Simulation summary

When Zn substituting for Ga in RuPdGaAl (Pmmm) (1 in 8) is calculated with DFT (PBEsol), the energy of substitution is 0.1 eV.
We ran r2SCAN+D3(BJ) on a substitutional Se impurity at the Te site (5-fold site) in monoclinic TaCoTe₂ (tantalum cobalt telluride) (#14) (1 in 16) and found that its cell parameter a is 8.155 angstrom, its unit cell dimension b is 6.250 angstrom, its c-axis lattice parameter is 7.712 angstrom, its average nearest-neighbor distance at the 5-coordinate dopant site is 2.592 angstrom and its relative change in volume per atom is -0.614 %.
When a neutral Xe interstitial in NiAu2Sb6 (P-31m) (27-atom cell, from the pure elements) is calculated with r2SCAN+SOC (remark: doubtful: it includes the strain energy of another functional's geometry), the E_f is 3.7 eV.
When a neutral Zn-on-Se antisite (site 5 of 6) in trigonal Cd₅ZnSe₆ (cadmium zinc selenide) (#156) (36-atom cell, from the pure elements) is calculated with PET-OMat-S (machine-learned potential), the E_f is 3.4 eV.
We ran HISS on monoclinic BaCoTe₂O₈ (#12) (remark: doubtful) and found that its hole conductivity effective mass (directional harmonic mean) is 3.641 m_e.
When monoclinic lithium monophosphide (LiP) (#14) is calculated with HLE17, the calculated E_g is 1.4 eV.
When the (0001) surface of trigonal Ti₆Bi₂N (titanium bismuth nitride) (#164) (9.6 Å film) is calculated with r2SCAN+rVV10+SOC, the surface formation energy is 1.7 J m-2.
When tetragonal intermetallic Y₄ScCu₅ (#123) is calculated with HSE12, the calculated E_g is 0.0 eV.
We ran hybrid DFT (HSE06) on monoclinic intermetallic TiAu₉ (#12) and found that its density of states within about 0.4 eV of the Fermi energy is 0.336 states/eV per atom.
When a (110) film of VPd2Cu (about 8 Å thick, with Ni for the outermost Cu) is calculated with DFT (PBEsol), the avg. NN distance r_NN is 2.574 angstrom, the thickness between the outermost atoms is 5.747 angstrom and the distance from a substituted site to the nearest host atom in the film is 2.536 angstrom.
When a neutral vacant Cs site in tetragonal Cs₄CaF₅ (cesium calcium fluoride) (#87) (30-atom cell, from the pure elements) is calculated with DFT-LDA (remark: doubtful: it includes the strain energy of another functional's geometry), the E_f is 0.6 eV.
We ran DFT (r2SCAN) on monoclinic Pd₃NiSi₂Ge₂ (#6) and found that its formation enthalpy is -0.4 eV/atom.
When a neutral native Y interstitial in tetragonal intermetallic Y₃Au₂Ga (#123) (24-atom cell, from the pure elements) is calculated with DFT (r2SCAN), the E_f is 4.0 eV.
We ran rMS-RPBEl on a neutral Sn vacancy (site 3 of 6) in Sn6GeSi5 (P3m1) (36-atom cell) (remark: doubtful) and found that its total spin magnetic moment of the cell is 0.002 μ_B.
We ran BEEF-vdW on a substitutional Ga impurity at the Ge site (site 2 of 4) in orthorhombic SnGe₅ (tin germanide) (#20) (1 in 20) (remark: doubtful: it includes the strain energy of another functional's geometry) and found that its energy of substitution is 0.0 eV.
When the (100) surface of tetragonal intermetallic ZrNi₂Cu (#139) (3.8 Å film) is calculated with HSE03+SOC, the density of states within about 0.2 eV of the Fermi energy is 0.722 states/eV per atom.
When tetragonal ThNiSi (thorium nickel silicide) (#109) is calculated with SevenNet-0 (machine-learned potential), the volume per atom is 20 Å³/atom.
We ran DFT (PBEsol) on the (112̄0) surface of rhombohedral intermetallic BaSrPdGa (#160) (6.7 Å film) and found that its density of states within about 0.2 eV of the Fermi energy is 0.973 states/eV per atom.
When orthorhombic Ge₆Se₅S (#44) is calculated with DFT-LDA (remark: doubtful: it includes the strain energy of another functional's geometry), the mixing energy relative to GeS and GeSe in the Amm2 structure is 2.138 meV per atom.
When trigonal WMoC (tungsten molybdenum carbide) (#164) is calculated with DFT (r2SCAN), the density of states within about 0.2 eV of the Fermi energy is 0.462 states/eV per atom.
We ran MACE-MPA-0 (machine-learned potential) on a substitutional Pd impurity at the Pt site (site 2 of 3) in rhombohedral intermetallic La₃Pt₄ (#148) (1 in 16) and found that its energy of substitution is 0.4 eV.
When rhombohedral PbAt₂ (#166) is calculated with LDA (VWN), the calculated E_g is 1.4 eV.
When IrRhPd (P-3m1) is calculated with PET-OMat-S (machine-learned potential), the formation enthalpy is 0.0 eV/atom.
When tetragonal intermetallic Yb₂Pd₅Pt (#139) is calculated with DFT (PBEsol), the formation enthalpy is -0.7 eV/atom.